| Formula | Space group | System | Method | Remark | Result |
|---|---|---|---|---|---|
| Ba4GeTeIBr | P2/m | - | DFT-LDA | doubtful: it includes the strain energy of another functional's geometry | enthalpy of formation -1.53 eV/atom |
| tetragonal VPdAu | #107 | (1 0 0) surface, 11.0 Å slab | HSE | - | work function Φ 4.44 eV |
| BaNb7O9 | P4/mmm | C substituting for O (site 1 of 4), 1 in 18 | GGA-PBEsol | - | energy of substitution 5.83 eV |
| WMo2S5Te | - | neutral S vacancy (site 2 of 5) in a sheet, 27-atom cell | r²SCAN | doubtful | valence band maximum below the vacuum level 5.06 eV |